Computed values

According to r²SCAN-L, V2Sn [I4/mmm] has a cell volume per atom of 15.8 Å³ per atom.